Computed values

AlRhW (No. 151); SevenNet-l3i5 (machine-learned potential); shear modulus (Hill average): 50.78 GPa; Young's modulus (Hill average): 141.6 GPa; elastic constant C11: 291.3 GPa; elastic constant C12: 184.9 GPa; elastic constant C13: 167.3 GPa; elastic constant C33: 395.9 GPa
CuPtMg<sub>2</sub> (No. 123); PET-MAD-S 1.6 (machine-learned potential) (remark: doubtful: it relaxed to a cell whose proportions differ from the given one's by over 8%); shear modulus (Hill average): 32.29 GPa; Young's modulus (Hill average): 87.21 GPa; Poisson's ratio (Hill average): 0.350; longitudinal speed of sound in a polycrystal: 4.096 km/s; transverse speed of sound in a polycrystal: 1.965 km/s; elastic Debye temperature: 265.2 K